DFT results

r2SCAN gives in-plane Ni-vacancy migration at the Σ3(112)[1-10] symmetric tilt GB in NiAl (CsCl type) (remark: not checked against measurements; may depend on the cell's width) an energy change on moving the defect from bulk NiAl to the boundary (negative if energetically favourable) of -0.01 eV.